When In at an Zr site in a-Cu50Zr50 (mean over sites) is calculated with r2SCAN meta-GGA (remark: this method missed its lab check; a learned potential made the glass; only 1 site gave a value; sites were chosen for an easy hop of the host's atom), the activation energy of the vacancy hop relative to Zr's own (barrier difference less binding) is 0.14 eV.